Calculated properties

At the ωB97X-D3(BJ) level, the product complex of the gas-phase ligand exchange Mo((CH3)3CN)2(N(CH3)2)2 + AlH(CH3)2 → MoH((CH3)3CN)2(N(CH3)2) + Al(N(CH3)2)(CH3)2 (calculated as a singlet) shows an Al-N internuclear distance for the bond formed in going from reactants to products of 1.93 Å and a Mayer bond order (MBO) of the Al–N bond created during the reaction of 0.59.

According to ωB97X-D3(BJ), the protolytic cleavage of a ligand from Al(CH3)2Cl by HN(CH3)2 yielding Al(N(CH3)2)(CH3)Cl and CH4 in the gas phase has an Al-N bond length in the first product (bond formed by the reaction) of 1.76 Å, a BO_Mayer(Al–N) of the new bond in product 1 of 1.19, a Hirshfeld charge q(Al) in the first product of 0.56 e, a length of the newly formed H–C bond in the second product of 1.10 Å and a MBO of the newly formed H–C bond in product 2 of 1.00.